DFT results

low-density a-InGaZnO₄ (ρ = 5.53 g/cm³), Zn atom (neighbours O at 1.82, 1.84 and 2.01 Å; nearest metal Zn at 2.90 Å; 2.44 Å from the defect) at an O vacancy (charge +2; the missing O was bonded to 2 Ga and 2 Zn; nearest metals Zn at 2.1 Å, Ga at 2.3 Å, Ga at 2.4 Å, Zn at 2.4 Å and Ga at 2.9 Å) / r²SCAN (remark: such values missed their lab check; a learned potential made the glass; the sign means little, as η is near 1) / quadrupole coupling C_Q of ⁶⁷Zn 49.7 MHz / field-gradient asymmetry η 0.88